First-principles data

## rock-salt tantalum carbide [Fm-3m, cubic], neutral oxygen interstitial (O_i), supercell size: 32 atoms, chemical potential limit: Ta-rich
DFT (PBE) results
formation energy: 2.3 eV

## Si4TaTi2V [Pmm2, orthorhombic], neutral vacant tantalum site (Va_Ta), 32-atom supercell, elemental reference states
PET-OMat-S (machine-learned potential) results
formation energy: 1.6 eV

## HfSb2SrTe2 [P4mm, tetragonal], neutral tellurium-on-antimony antisite (Te_Sb), 24-atom supercell, elemental reference states
PET-OMat-S (machine-learned potential) results
formation energy: -0.2 eV

## K2NbO6Ta [Pm, monoclinic], neutral vacant potassium site (Va_K), 30-atom supercell, elemental reference states
MACE-MPA-0 (machine-learned potential) results
formation energy: 3.6 eV